Relaxed structures from a DFT study of these cases:
- MoO2Cl2 adsorbed on a full inhibitor layer of phenol (bound by phenol + OH* → C6H5O* + H2O; 4.1 per nm²) on amorphous SiO2 with 4.1 OH per nm²
- the reaction [C6H5O]* + MoO2Cl2 → Cl* + [C6H5O]MoO2Cl at a full inhibitor layer of phenol (bound by phenol + OH* → C6H5O* + H2O; 4.1 per nm²) on amorphous SiO2 with 4.1 OH per nm²
- MoO2Cl2 adsorbed on a full inhibitor layer of phenol (bound by phenol + OH* → C6H5O* + H2O; 4.1 per nm²), less one molecule per cell, on amorphous SiO2 with 4.1 OH per nm²
- the reaction O-H* + MoO2Cl2 → O-MoO2Cl* + HCl at a full inhibitor layer of phenol (bound by phenol + OH* → C6H5O* + H2O; 4.1 per nm²), less one molecule per cell, on amorphous SiO2 with 4.1 OH per nm²
- the reaction [C6H5O]* + MoO2Cl2 → Cl* + [C6H5O]MoO2Cl at a full inhibitor layer of phenol (bound by phenol + OH* → C6H5O* + H2O; 4.1 per nm²), less one molecule per cell, on amorphous SiO2 with 4.1 OH per nm²

They can include metastable forms and reference structures, such as a clean host or a free molecule. Learned potentials proposed many of the starting structures, and made any amorphous part.

A slab (C30ClH31O59Si29), relaxed in r2SCAN+rVV10 with the first 34 atoms held:
150
Lattice="12.0481 0 0 -0.1842 12.0409 0 0 0 32.5" pbc="T T F"
H 6.495 8.504 6
H 1.397 2.37 6.221
H 5.891 4.253 6.189
H 11.44 11.547 6.236
O 0.269 11.591 6.618
O 0.771 2.226 6.933
O 8.161 3.645 7.092
H 10.633 4.226 7.212
Si 6.606 3.958 7.436
Si 6.571 8.685 7.449
Si 0.771 0.764 7.654
O 7.192 10.182 7.744
H 2.94 4.14 7.884
Si 9.444 3.98 8.027
O 5.941 2.668 8.148
O 7.549 7.546 8.092
O 5.076 8.57 8.086
O 2.237 0.405 8.21
O 6.488 5.182 8.481
O 9.145 0.083 8.704
O 11.695 0.874 8.784
O 9.067 5.368 8.81
O 3.884 10.753 8.875
O 9.703 2.679 8.951
Si 7.654 6.183 8.968
Si 7.948 10.878 9.001
Si 3.326 0.06 9.347
Si 10.2 1.178 9.301
Si 4.285 9.267 9.312
O 8.806 9.659 9.647
O 2.968 8.441 9.835
O 6.863 11.426 10.101
O 5.329 9.28 10.562
O 2.308 11.819 10.685
Si 3 4.294 9.322
O 2.995 5.888 9.455
O 4.472 1.168 9.666
Si 5.357 2.527 9.668
O 4.366 3.75 9.985
O 1.788 3.568 10.12
O 7.343 6.398 10.547
Si 2.831 7.021 10.563
O 6.511 2.688 10.813
O 10.314 1.084 10.906
O 1.366 6.795 11.231
Si 9.204 9.478 11.217
O 11.72 3.259 11.537
O 10.698 9.98 11.5
Si 1.288 3.305 11.638
O 4.108 7.027 11.577
O 8.992 7.967 11.732
Si 7.107 11.485 11.71
O 9.036 3.186 11.765
Si 10.437 2.356 11.913
Si 4.948 8.397 11.908
Si 7.584 2.489 12.013
Si 7.657 7.076 11.976
Si 1.998 0.285 12.133
O 7.847 0.902 12.068
O 8.228 10.411 12.09
O 1.947 1.922 12.218
O 0.319 11.797 12.339
O 6.393 7.975 12.468
O 1.685 4.588 12.582
Si 1.136 6.126 12.695
O 5.878 11.202 12.726
O 3.955 9.256 12.845
Si 11.425 10.587 12.808
O 7.927 6.047 13.206
O 11.676 6.122 13.313
O 2.726 11.612 13.271
O 10.712 1.831 13.404
O 0.223 9.339 13.387
O 7.152 2.894 13.538
O 1.919 7.182 13.654
O 10.411 11.253 13.898
Si 3.349 10.265 13.951
H 5.497 5.877 14.172
Si 1.154 8.439 14.364
Si 5.899 11.339 14.361
Si 10.25 0.702 14.467
H 0.535 3.49 14.525
O 6.08 0.86 14.741
O 8.678 0.963 14.689
Si 8.188 6.541 14.746
Si 7.343 1.862 14.797
Si 11.189 6.552 14.824
O 9.695 7.138 14.773
O 2.283 9.465 14.88
O 4.525 10.733 14.936
C 5.118 6.429 15.025
O 7.176 10.548 14.954
H 3.315 5.284 15.149
O 7.156 7.721 15.174
O 0.133 7.721 15.407
H 0.773 11.418 15.441
H 2.443 2.204 15.465
C 0.853 3.638 15.548
C 3.89 6.094 15.58
C 5.881 7.436 15.612
H 9.428 9.498 15.572
O 11.17 5.273 15.816
O 8.027 5.355 15.841
O 10.99 1.041 15.851
C 1.905 2.91 16.089
C 7.707 10.583 16.217
C 0.172 4.551 16.342
C 8.939 9.969 16.412
C 0.583 11.659 16.479
Cl 7.306 2.667 16.632
C 3.401 6.782 16.684
C 5.396 8.139 16.708
C 11.775 0.478 16.807
H 2.444 6.51 17.11
H 6.08 11.659 17.134
C 7.89 5.679 17.189
C 4.153 7.815 17.232
H 6.018 8.894 17.168
H 2.196 10.468 17.224
H 5.864 4.987 17.263
C 7.045 11.187 17.282
C 2.26 3.077 17.423
H 9.869 6.475 17.396
C 1.386 11.138 17.487
C 0.5 4.711 17.683
C 9.505 9.953 17.678
H 3.076 2.502 17.842
C 6.685 5.404 17.828
H 10.471 9.482 17.821
C 8.937 6.259 17.894
C 11.539 0.835 18.129
H 3.787 8.353 18.1
C 1.547 3.968 18.217
H 10.726 1.514 18.35
H -0.064 5.408 18.291
C 7.623 11.164 18.547
C 8.85 10.547 18.752
C 1.156 11.483 18.813
C 0.302 0.314 19.127
C 6.541 5.695 19.176
C 8.777 6.557 19.243
H 1.808 4.096 19.261
H 7.104 11.637 19.372
H 1.786 11.08 19.597
H 5.596 5.482 19.662
H 9.299 10.537 19.737
H 9.594 7.02 19.783
C 7.584 6.271 19.892
H 0.119 0.594 20.158
H 7.466 6.502 20.943

A slab (C30Cl2H32MoO62Si29), relaxed in r2SCAN+rVV10 with the first 34 atoms held:
156
Lattice="12.0481 0 0 -0.1842 12.0409 0 0 0 30" pbc="T T F"
H 6.495 8.504 6
H 1.397 2.37 6.221
H 5.891 4.253 6.189
H 11.44 11.547 6.235
O 0.269 11.591 6.618
O 0.771 2.226 6.933
O 8.161 3.645 7.092
H 10.633 4.226 7.212
Si 6.606 3.958 7.436
Si 6.571 8.685 7.449
Si 0.771 0.764 7.654
O 7.192 10.182 7.744
H 2.94 4.14 7.884
Si 9.444 3.98 8.027
O 5.941 2.668 8.148
O 7.549 7.546 8.092
O 5.076 8.57 8.086
O 2.237 0.405 8.21
O 6.488 5.182 8.481
O 9.145 0.083 8.704
O 11.695 0.874 8.784
O 9.067 5.368 8.81
O 3.884 10.753 8.875
O 9.703 2.679 8.951
Si 7.654 6.183 8.968
Si 7.948 10.878 9.001
Si 3.326 0.06 9.346
Si 10.2 1.178 9.301
Si 4.285 9.267 9.312
O 8.806 9.659 9.647
O 2.968 8.441 9.835
O 6.863 11.426 10.101
O 5.329 9.28 10.562
O 2.308 11.819 10.685
Si 3.005 4.299 9.329
O 3.017 5.894 9.455
O 4.472 1.163 9.662
Si 5.358 2.518 9.664
O 4.37 3.743 9.99
O 1.79 3.607 10.156
O 7.305 6.464 10.515
Si 2.857 7.02 10.571
O 6.525 2.644 10.798
O 10.322 1.095 10.906
Si 9.207 9.479 11.213
O 1.416 6.782 11.274
O 10.69 10.023 11.471
O 11.733 3.243 11.579
O 4.141 7.024 11.576
Si 1.3 3.313 11.674
O 9.012 7.967 11.728
Si 7.107 11.471 11.712
O 9.029 3.17 11.804
Si 10.44 2.348 11.939
Si 4.968 8.399 11.918
Si 7.586 2.444 12.005
Si 7.665 7.089 11.954
Si 2.016 0.298 12.132
O 7.905 0.866 12.064
O 8.201 10.372 12.093
O 2 1.936 12.222
O 0.313 11.87 12.318
O 6.407 7.973 12.514
O 1.688 4.576 12.651
Si 1.157 6.123 12.738
O 5.875 11.245 12.744
Si 11.45 10.627 12.762
O 3.958 9.235 12.863
O 7.953 5.937 13.036
O 0.329 9.397 13.246
O 2.747 11.596 13.247
O 11.672 6.147 13.279
O 10.696 1.808 13.432
O 7.052 2.775 13.509
O 1.904 7.176 13.734
H 5.34 5.559 13.903
O 10.423 11.242 13.873
Si 3.335 10.255 13.96
Si 1.125 8.491 14.332
Si 5.915 11.26 14.385
Si 10.238 0.673 14.484
H 3.384 4.233 14.643
Si 8.37 5.952 14.607
H 1.075 1.802 14.719
O 8.682 0.959 14.795
Si 7.314 1.823 14.806
Si 11.212 6.571 14.795
O 9.649 6.936 14.78
O 6.129 0.741 14.917
O 2.257 9.487 14.906
O 7.175 10.372 14.871
O 4.531 10.67 14.947
C 5.17 5.372 14.957
O 8.855 4.497 15.074
O -0.038 7.908 15.299
H 9.5 9.413 15.327
C 4.078 4.623 15.38
H 3.405 1.409 15.492
O 7.179 6.579 15.525
C 1.274 1.195 15.596
H 8.288 3.996 15.688
O 11.629 5.308 15.727
O 10.962 0.866 15.922
C 6.061 5.871 15.903
C 2.574 0.988 16.046
O 7.235 2.772 16.132
C 7.691 10.206 16.132
C 8.97 9.674 16.23
C 0.209 0.639 16.3
C 3.868 4.385 16.732
O 2.147 6.86 16.744
H 0.548 3.296 16.965
C 11.401 5.066 17.048
H 3.013 3.803 17.057
C 2.808 0.238 17.192
H 5.977 10.96 17.195
C 5.849 5.658 17.261
C 6.975 10.545 17.276
C 7.276 2.277 17.432
H 10.135 6.776 17.407
H 3.822 0.056 17.526
H 5.163 1.975 17.492
H 10.547 9.087 17.548
C 9.54 9.482 17.481
C 0.248 11.936 17.454
H 9.403 2.524 17.593
C -0.058 3.931 17.598
C 4.751 4.913 17.669
C 10.606 5.898 17.834
C 1.55 11.741 17.895
C 6.09 1.903 18.045
H 6.56 6.062 17.973
H 11.446 11.519 17.981
C 8.49 2.229 18.099
Mo 2.218 7.619 18.235
O 0.869 8.616 18.337
Cl 4.067 8.896 18.348
C 7.55 10.335 18.524
C 8.831 9.807 18.634
H 4.6 4.721 18.725
H 1.725 11.153 18.788
C 11.781 3.628 18.936
C 10.406 5.582 19.174
C 6.123 1.476 19.366
C 8.508 1.796 19.42
H 0.193 2.739 19.352
H 6.989 10.598 19.412
H 9.278 9.657 19.609
C 10.989 4.452 19.731
H 9.783 6.232 19.779
H 5.199 1.189 19.856
H 9.452 1.756 19.948
Cl 2.124 6.125 19.917
C 7.33 1.425 20.056
H 10.827 4.214 20.775
H 7.352 1.094 21.088

A slab (C30Cl2H32MoO62Si29), relaxed in r2SCAN+rVV10 with the first 34 atoms held:
156
Lattice="12.0481 0 0 -0.1842 12.0409 0 0 0 30" pbc="T T F"
H 6.495 8.504 6
H 1.397 2.37 6.221
H 5.891 4.253 6.189
H 11.44 11.547 6.235
O 0.269 11.591 6.618
O 0.771 2.226 6.933
O 8.161 3.645 7.092
H 10.633 4.226 7.212
Si 6.606 3.958 7.436
Si 6.571 8.685 7.449
Si 0.771 0.764 7.654
O 7.192 10.182 7.744
H 2.94 4.14 7.884
Si 9.444 3.98 8.027
O 5.941 2.668 8.148
O 7.549 7.546 8.092
O 5.076 8.57 8.086
O 2.237 0.405 8.21
O 6.488 5.182 8.481
O 9.145 0.083 8.704
O 11.695 0.874 8.784
O 9.067 5.368 8.81
O 3.884 10.753 8.875
O 9.703 2.679 8.951
Si 7.654 6.183 8.968
Si 7.948 10.878 9.001
Si 3.326 0.06 9.346
Si 10.2 1.178 9.301
Si 4.285 9.267 9.312
O 8.806 9.659 9.647
O 2.968 8.441 9.835
O 6.863 11.426 10.101
O 5.329 9.28 10.562
O 2.308 11.819 10.685
Si 3.01 4.301 9.328
O 3.015 5.896 9.459
O 4.47 1.164 9.66
Si 5.358 2.516 9.662
O 4.375 3.744 9.991
O 1.793 3.606 10.147
O 7.315 6.457 10.519
Si 2.851 7.022 10.575
O 6.527 2.625 10.791
O 10.334 1.102 10.906
Si 9.209 9.487 11.212
O 1.403 6.778 11.274
O 10.684 10.044 11.488
O 11.726 3.27 11.555
O 4.136 7.026 11.578
Si 1.294 3.317 11.662
O 9.032 7.971 11.715
Si 7.113 11.478 11.71
O 9.025 3.178 11.787
Si 10.44 2.368 11.923
Si 7.69 7.09 11.949
Si 4.979 8.39 11.918
Si 7.591 2.436 11.998
Si 2.012 0.297 12.136
O 7.937 0.863 12.064
O 8.186 10.359 12.093
O 1.978 1.935 12.208
O 0.323 11.841 12.357
O 6.421 7.955 12.51
O 1.687 4.575 12.643
Si 1.164 6.123 12.745
O 5.877 11.278 12.74
Si 11.413 10.637 12.802
O 3.986 9.243 12.864
O 8.045 5.952 13.026
O 2.759 11.608 13.244
O 10.707 1.844 13.418
O 11.704 6.115 13.363
O 0.215 9.377 13.353
O 7.038 2.779 13.486
O 1.916 7.207 13.705
H 5.941 4.893 13.894
Si 3.353 10.269 13.948
O 10.37 11.287 13.879
H 3.623 4.166 14.228
Si 1.132 8.491 14.352
Si 5.919 11.299 14.379
Si 10.237 0.733 14.487
Si 8.432 5.942 14.599
C 5.367 5.296 14.717
O 8.702 1.067 14.849
Si 7.309 1.899 14.836
O 6.155 0.771 14.913
C 4.058 4.88 14.916
Si 11.277 6.521 14.896
O 9.716 6.898 14.891
O 2.267 9.5 14.881
O 7.175 10.397 14.868
O 4.539 10.698 14.937
H 0.896 2.453 14.973
O 8.827 4.416 14.954
O 0.085 7.825 15.407
O 7.244 6.602 15.495
H 9.523 9.611 15.513
C 1.236 1.662 15.632
H 3.3 2.249 15.599
C 5.941 6.202 15.605
O 11.614 5.235 15.824
O 11.017 0.907 15.898
H 8.767 4.22 15.9
C 2.573 1.549 15.996
C 3.312 5.374 15.979
H 2.299 5.027 16.142
C 7.523 10.02 16.14
C 0.313 0.762 16.158
O 7.129 2.818 16.165
C 8.838 9.617 16.349
C 5.198 6.722 16.659
C 3.884 6.305 16.839
C 2.985 0.555 16.876
H 10.977 3.067 17.025
H 5.576 10.298 17.016
C 0.528 11.797 17.029
C 11.891 4.999 17.142
H 4.029 0.485 17.158
C 6.604 10.008 17.187
C 6.547 2.432 17.348
H 5.672 7.419 17.337
H 5.333 4.193 17.391
H 11.829 11.12 17.426
C 1.868 11.701 17.386
H 0.824 6.87 17.517
H 7.676 0.613 17.554
C 9.236 9.213 17.615
C 11.52 3.759 17.656
H 3.315 6.693 17.676
O 8.546 4.933 17.772
H 10.26 8.887 17.77
C 5.596 3.28 17.907
C 0.544 5.909 17.928
C 6.917 1.254 17.987
H 2.184 10.916 18.064
C 7.02 9.603 18.449
C 8.333 9.214 18.674
C 11.886 3.418 18.951
C 4.988 2.926 19.105
C 6.299 0.915 19.184
C 0.907 5.55 19.221
H 11.613 2.443 19.337
H 6.302 9.583 19.261
Mo 8.307 5.13 19.429
H 4.237 3.583 19.528
C 5.331 1.742 19.745
C 0.565 4.306 19.737
O 6.809 5.849 19.653
H 8.647 8.91 19.663
H 6.405 12.038 19.68
H 1.462 6.255 19.829
Cl 9.876 6.492 20.28
Cl 8.429 3.191 20.552
H 4.855 1.466 20.678
H 0.856 4.034 20.744

A slab (C30Cl2H32MoO62Si29), relaxed in r2SCAN+rVV10 with the first 34 atoms held:
156
Lattice="12.0481 0 0 -0.1842 12.0409 0 0 0 30" pbc="T T F"
H 6.495 8.504 6
H 1.397 2.37 6.221
H 5.891 4.253 6.189
H 11.44 11.547 6.235
O 0.269 11.591 6.618
O 0.771 2.226 6.933
O 8.161 3.645 7.092
H 10.633 4.226 7.212
Si 6.606 3.958 7.436
Si 6.571 8.685 7.449
Si 0.771 0.764 7.654
O 7.192 10.182 7.744
H 2.94 4.14 7.884
Si 9.444 3.98 8.027
O 5.941 2.668 8.148
O 7.549 7.546 8.092
O 5.076 8.57 8.086
O 2.237 0.405 8.21
O 6.488 5.182 8.481
O 9.145 0.083 8.704
O 11.695 0.874 8.784
O 9.067 5.368 8.81
O 3.884 10.753 8.875
O 9.703 2.679 8.951
Si 7.654 6.183 8.968
Si 7.948 10.878 9.001
Si 3.326 0.06 9.346
Si 10.2 1.178 9.301
Si 4.285 9.267 9.312
O 8.806 9.659 9.647
O 2.968 8.441 9.835
O 6.863 11.426 10.101
O 5.329 9.28 10.562
O 2.308 11.819 10.685
Si 3.005 4.3 9.329
O 3.018 5.895 9.453
O 4.472 1.164 9.662
Si 5.358 2.519 9.664
O 4.369 3.743 9.99
O 1.79 3.612 10.16
O 7.305 6.462 10.516
Si 2.858 7.02 10.571
O 6.523 2.646 10.799
O 10.319 1.094 10.907
Si 9.209 9.478 11.212
O 1.418 6.781 11.277
O 10.694 10.018 11.47
O 11.731 3.243 11.577
O 4.142 7.024 11.576
Si 1.298 3.315 11.677
O 9.01 7.967 11.728
Si 7.108 11.47 11.711
O 9.028 3.169 11.804
Si 10.439 2.347 11.938
Si 4.966 8.4 11.919
Si 7.583 2.447 12.008
Si 7.662 7.089 11.955
Si 2.015 0.299 12.132
O 7.897 0.868 12.07
O 8.208 10.377 12.092
O 1.997 1.937 12.222
O 0.313 11.869 12.317
O 6.406 7.975 12.514
O 1.679 4.576 12.658
Si 1.154 6.126 12.74
O 5.876 11.232 12.741
Si 11.45 10.625 12.76
O 3.952 9.235 12.86
O 7.95 5.939 13.04
O 0.329 9.397 13.249
O 2.746 11.6 13.248
O 11.667 6.159 13.277
O 10.696 1.808 13.431
O 7.055 2.782 13.513
O 1.901 7.176 13.739
O 10.42 11.241 13.87
H 5.269 5.562 13.974
Si 3.333 10.256 13.958
Si 1.125 8.492 14.337
Si 5.917 11.252 14.381
Si 10.239 0.671 14.482
Si 8.351 5.978 14.616
H 1.101 1.779 14.738
O 8.684 0.963 14.8
Si 7.313 1.822 14.805
H 3.344 4.253 14.823
Si 11.205 6.581 14.793
O 9.643 6.947 14.78
O 6.131 0.735 14.903
O 2.257 9.49 14.906
O 7.178 10.367 14.871
O 4.532 10.666 14.944
C 5.138 5.402 15.038
O 8.811 4.529 15.123
O -0.04 7.912 15.303
H 9.528 9.485 15.364
H 3.419 1.374 15.541
C 4.065 4.662 15.522
O 7.155 6.641 15.501
C 1.284 1.17 15.617
H 8.229 4.026 15.719
O 11.622 5.314 15.721
O 10.967 0.859 15.918
C 6.06 5.932 15.938
C 2.577 0.956 16.084
O 7.213 2.757 16.142
C 7.659 10.162 16.141
C 0.208 0.618 16.306
C 8.955 9.677 16.259
O 2.167 6.937 16.773
H 0.53 3.278 16.922
C 3.907 4.46 16.888
C 11.374 5.04 17.032
C 2.793 0.203 17.231
H 5.878 10.786 17.176
H 3.066 3.885 17.259
C 5.899 5.755 17.308
C 6.89 10.411 17.273
C 7.247 2.219 17.426
H 10.103 6.741 17.417
H 5.123 2 17.495
C 9.487 9.439 17.518
C 0.228 11.909 17.46
H 3.802 0.02 17.58
H 9.383 2.367 17.571
C 11.955 3.891 17.56
H 10.506 9.077 17.603
C 4.822 5.014 17.777
C 10.564 5.849 17.826
C 1.524 11.707 17.917
C 6.052 1.869 18.035
H 6.63 6.188 17.982
H 11.418 11.493 17.973
C 8.464 2.09 18.076
Mo 2.153 7.592 18.314
O 0.789 8.567 18.417
C 7.429 10.156 18.528
Cl 3.978 8.878 18.604
C 8.726 9.674 18.659
H 4.711 4.852 18.843
H 1.685 11.117 18.811
C 11.718 3.546 18.882
C 10.336 5.492 19.151
C 6.079 1.384 19.336
H 0.123 2.645 19.281
C 8.475 1.6 19.376
H 6.828 10.349 19.408
H 9.143 9.486 19.642
C 10.907 4.343 19.685
H 5.149 1.114 19.823
H 9.703 6.122 19.764
H 9.422 1.493 19.891
Cl 2.011 5.996 19.893
C 7.289 1.25 20.009
H 10.72 4.071 20.716
H 7.306 0.871 21.023

A slab (C30H32O60Si29), relaxed in r2SCAN+rVV10 with the first 34 atoms held:
151
Lattice="12.0481 0 0 -0.1842 12.0409 0 0 0 27.5" pbc="T T F"
H 6.495 8.504 6
H 1.397 2.37 6.221
H 5.891 4.253 6.189
H 11.44 11.547 6.235
O 0.269 11.591 6.618
O 0.771 2.226 6.933
O 8.161 3.645 7.092
H 10.633 4.226 7.212
Si 6.606 3.958 7.436
Si 6.571 8.685 7.449
Si 0.771 0.764 7.654
O 7.192 10.182 7.743
H 2.94 4.14 7.884
Si 9.444 3.98 8.027
O 5.941 2.668 8.148
O 7.549 7.546 8.092
O 5.076 8.57 8.086
O 2.237 0.405 8.21
O 6.488 5.182 8.481
O 9.145 0.083 8.704
O 11.695 0.874 8.784
O 9.067 5.368 8.81
O 3.884 10.753 8.875
O 9.703 2.679 8.951
Si 7.654 6.183 8.968
Si 7.948 10.878 9
Si 3.326 0.06 9.347
Si 10.2 1.178 9.301
Si 4.285 9.267 9.312
O 8.806 9.659 9.647
O 2.968 8.441 9.835
O 6.863 11.426 10.101
O 5.329 9.28 10.562
O 2.308 11.819 10.685
Si 3.008 4.3 9.329
O 3.007 5.895 9.466
O 4.471 1.164 9.662
Si 5.359 2.517 9.662
O 4.375 3.745 9.99
O 1.794 3.599 10.147
O 7.304 6.465 10.515
Si 2.851 7.024 10.581
O 6.533 2.635 10.787
O 10.345 1.106 10.905
Si 9.208 9.479 11.212
O 1.413 6.781 11.299
O 10.691 10.025 11.473
O 11.739 3.273 11.579
O 4.138 7.031 11.582
Si 1.309 3.316 11.669
O 9.021 7.965 11.722
Si 7.118 11.48 11.711
O 9.038 3.179 11.793
Si 10.453 2.364 11.931
Si 4.974 8.398 11.921
O 7.947 0.867 12.042
Si 7.601 2.439 11.988
Si 7.67 7.093 11.95
Si 2.019 0.295 12.136
O 8.192 10.362 12.093
O 1.987 1.931 12.215
O 0.33 11.834 12.347
O 6.415 7.972 12.516
O 1.728 4.569 12.645
Si 1.196 6.114 12.77
Si 11.435 10.613 12.78
O 5.892 11.296 12.759
O 3.984 9.253 12.867
O 7.978 5.941 13.025
O 2.77 11.616 13.245
O 0.258 9.359 13.306
O 10.719 1.817 13.419
O 11.744 6.077 13.397
O 7.044 2.765 13.481
O 1.94 7.198 13.735
O 10.392 11.249 13.864
Si 3.355 10.276 13.956
H 5.791 4.808 14.078
Si 1.142 8.491 14.353
Si 5.926 11.304 14.401
Si 10.247 0.691 14.471
H 3.424 4.301 14.534
Si 8.45 5.889 14.572
O 8.7 1.004 14.799
Si 7.332 1.871 14.816
H 0.957 2.199 14.833
O 9.7 6.907 14.806
O 8.978 4.393 14.866
C 5.293 5.263 14.925
Si 11.263 6.535 14.897
O 2.264 9.514 14.886
O 7.18 10.401 14.885
O 4.543 10.701 14.948
O 6.157 0.775 14.958
C 3.96 4.973 15.194
O 0.061 7.852 15.384
H 9.525 9.547 15.444
H 3.343 1.947 15.501
C 1.251 1.472 15.582
O 7.306 6.429 15.589
H 8.676 4.003 15.7
C 5.985 6.125 15.77
O 10.997 0.855 15.899
O 11.614 5.33 15.925
C 2.579 1.339 15.974
O 7.258 2.855 16.112
C 0.278 0.686 16.194
C 7.587 10.094 16.158
C 3.312 5.544 16.284
C 8.891 9.636 16.315
H 2.271 5.317 16.482
C 5.346 6.715 16.856
C 2.933 0.437 16.97
C 11.052 4.93 17.109
C 4.011 6.423 17.106
H 5.722 10.551 17.131
H 0.32 3.248 17.197
C 0.439 11.809 17.18
H 3.969 0.35 17.273
H 9.622 6.54 17.287
C 6.741 10.206 17.257
C 6.941 2.434 17.396
H 5.159 3.622 17.418
H 5.91 7.392 17.486
H 8.685 1.198 17.598
C 9.348 9.288 17.578
H 11.705 11.214 17.637
C 1.769 11.691 17.565
C 11.555 3.77 17.686
C 10.012 5.628 17.721
H 10.364 8.927 17.69
C 5.789 2.943 17.98
H 3.515 6.884 17.953
C 7.784 1.567 18.076
H 2.039 10.977 18.334
C 7.211 9.85 18.516
C 8.511 9.39 18.685
C 11.001 3.294 18.866
C 9.464 5.136 18.901
H 11.392 2.38 19.3
C 5.476 2.564 19.28
C 7.455 1.199 19.375
H 8.644 5.674 19.362
H 6.549 9.94 19.37
C 9.949 3.969 19.476
H 4.576 2.951 19.743
H 8.87 9.111 19.669
H 8.107 0.52 19.912
C 6.305 1.693 19.979
H 9.505 3.584 20.386
H 6.057 1.402 20.993

A slab (C30H32O60Si29), relaxed in r2SCAN+rVV10 with the first 34 atoms held:
151
Lattice="12.0481 0 0 -0.1842 12.0409 0 0 0 27.5" pbc="T T F"
H 6.495 8.504 6
H 1.397 2.37 6.221
H 5.891 4.253 6.189
H 11.44 11.547 6.235
O 0.269 11.591 6.618
O 0.771 2.226 6.933
O 8.161 3.645 7.092
H 10.633 4.226 7.212
Si 6.606 3.958 7.436
Si 6.571 8.685 7.449
Si 0.771 0.764 7.654
O 7.192 10.182 7.743
H 2.94 4.14 7.884
Si 9.444 3.98 8.027
O 5.941 2.668 8.148
O 7.549 7.546 8.092
O 5.076 8.57 8.086
O 2.237 0.405 8.21
O 6.488 5.182 8.481
O 9.145 0.083 8.704
O 11.695 0.874 8.784
O 9.067 5.368 8.81
O 3.884 10.753 8.875
O 9.703 2.679 8.951
Si 7.654 6.183 8.968
Si 7.948 10.878 9
Si 3.326 0.06 9.347
Si 10.2 1.178 9.301
Si 4.285 9.267 9.312
O 8.806 9.659 9.647
O 2.968 8.441 9.835
O 6.863 11.426 10.101
O 5.329 9.28 10.562
O 2.308 11.819 10.685
Si 3.009 4.298 9.327
O 3.026 5.893 9.45
O 4.472 1.161 9.661
Si 5.357 2.515 9.661
O 4.371 3.74 9.993
O 1.79 3.605 10.145
O 7.318 6.456 10.522
Si 2.857 7.018 10.566
O 6.529 2.633 10.787
O 10.333 1.101 10.906
Si 9.207 9.485 11.213
O 1.408 6.771 11.257
O 10.685 10.039 11.479
O 11.732 3.261 11.57
O 4.138 7.024 11.575
Si 1.302 3.311 11.664
O 9.025 7.972 11.724
Si 7.111 11.477 11.711
O 9.029 3.18 11.788
Si 10.442 2.363 11.927
Si 4.973 8.392 11.916
Si 7.593 2.441 11.99
Si 7.679 7.093 11.958
Si 2.016 0.296 12.137
O 7.929 0.867 12.059
O 8.189 10.365 12.094
O 1.988 1.932 12.211
O 0.323 11.845 12.353
O 6.414 7.967 12.512
O 1.704 4.572 12.637
Si 1.172 6.117 12.727
O 5.878 11.279 12.746
Si 11.423 10.63 12.788
O 3.974 9.246 12.854
O 8.001 5.967 13.056
O 11.707 6.112 13.323
O 0.239 9.374 13.322
O 2.755 11.609 13.256
O 10.69 1.83 13.422
O 7.041 2.781 13.483
O 1.922 7.195 13.693
Si 3.348 10.263 13.949
O 10.378 11.266 13.873
H 5.805 4.987 13.985
Si 1.136 8.481 14.335
H 3.465 4.369 14.404
Si 5.911 11.289 14.386
Si 10.221 0.706 14.477
Si 8.413 5.963 14.629
O 8.675 1.019 14.82
Si 7.293 1.863 14.807
C 5.287 5.389 14.847
O 6.123 0.766 14.927
Si 11.276 6.513 14.854
O 9.718 6.903 14.853
O 2.268 9.484 14.878
O 7.18 10.412 14.874
O 4.539 10.674 14.943
O 8.841 4.474 15.053
C 3.967 5.036 15.094
H 0.773 2.631 15.204
O 0.073 7.823 15.372
H 9.487 9.464 15.41
O 7.247 6.617 15.555
H 8.304 4.036 15.735
C 5.94 6.251 15.726
C 1.15 1.775 15.753
H 3.189 2.442 15.789
O 11.657 5.231 15.776
O 10.97 0.894 15.902
C 2.494 1.667 16.094
O 7.161 2.838 16.109
C 7.578 10.075 16.143
C 0.271 0.775 16.157
C 3.29 5.539 16.2
C 8.862 9.563 16.286
H 2.26 5.255 16.387
C 2.953 0.581 16.83
H 10.57 3.125 16.801
C 5.27 6.773 16.828
C 0.532 11.72 16.886
H 4.002 0.513 17.091
C 11.399 5.07 17.12
C 3.947 6.415 17.058
H 5.736 10.595 17.133
C 6.74 10.203 17.247
H 11.864 10.964 17.186
C 1.878 11.63 17.22
C 6.795 2.437 17.387
H 5.1 3.745 17.377
C 10.816 3.88 17.536
H 5.803 7.445 17.49
C 9.302 9.157 17.537
H 8.438 1.072 17.615
H 10.295 8.732 17.635
H 0.181 6.962 17.7
H 2.231 10.772 17.78
C 5.67 3.022 17.949
H 3.429 6.817 17.922
C 11.752 6.052 18.042
C 7.562 1.511 18.079
C 7.197 9.797 18.496
C 8.473 9.27 18.649
C 10.567 3.681 18.888
C 5.301 2.659 19.237
H 10.106 2.755 19.211
C 7.179 1.16 19.369
C 11.492 5.84 19.391
H 6.541 9.893 19.353
H 8.817 8.941 19.622
H 4.418 3.104 19.681
C 10.898 4.66 19.819
H 7.768 0.432 19.914
C 6.052 1.729 19.949
H 11.762 6.605 20.11
H 10.698 4.501 20.871
H 5.759 1.449 20.954
